Simulation summary

r²SCAN+rVV10 gives Tl2SiSe3 (space group P-1, triclinic) a thallium 6s occupation number per atom of 1.9, a centroid of the occupied Tl 6s PDOS (E_VBM = 0) of -4.39 eV, a thallium 6p occupation number per atom of 1.0, a silicon 3p occupation number per atom of 2.3, a selenium 4p occupation number per atom of 4.5 and a centroid of the occupied Se 4p PDOS (E_VBM = 0) of -2.34 eV. r2SCAN predicts that In2Pd8P (space group Immm, orthorhombic) has a calculated band gap of 0.00 eV. HSE06 gives CsSbO2 (space group C2/c) a calculated minimum vertical gap between the valence and conduction bands of 3.44 eV, a calculated energy gap including spin-orbit interaction of 3.41 eV and a calculated minimum direct band gap with spin-orbit coupling of 3.44 eV. r²SCAN+rVV10 predicts that LiRb2SbBr6 (space group Fm-3m, cubic) has an energy above hull (E_hull) of 27 meV/atom, an atomization energy per atom of 2.92 eV atom⁻¹, a mass density of 4.01 g/cm³ and an E_form (SOC) of -1.417 eV atom⁻¹. r2SCAN predicts that Ba3Sr3Ag2In (space group P-62m) has a ΔEf of -0.24 eV atom⁻¹. r²SCAN+rVV10 predicts that C9H12Br2CuN4O3 (space group P-1, triclinic) has a DOS effective mass md* of the conduction band of 14 m0, an effective density of states for electrons at T = 300 K of 1.3e+21 cm^-3, a CB1–CB2 separation within the CBM spin channel of 0.62 eV, a hole effective mass of 15 m0, a valence-band density-of-states effective mass of 9.4 m0 and a hole effective density of states (Nv) at 300 K of 7.2e+20 cm^-3. r2SCAN gives MoTi3B4 (space group Pm, monoclinic) an interband ε2 averaged over 800–2500 nm of 28. r²SCAN+rVV10 gives CdC12N2H10Br2 (space group P-1, triclinic) an electron effective mass m* (in-plane) of 6.3 m0, a DOS effective mass md* of the conduction band of 9.9 m0, an effective density of states for electrons at T = 300 K of 7.8e+20 cm^-3, an energy distance from the lowest conduction band to the next of 1.35 eV, a hole effective mass of 2.0 m0 and an effective hole mass in the layer plane of 1.4 m0.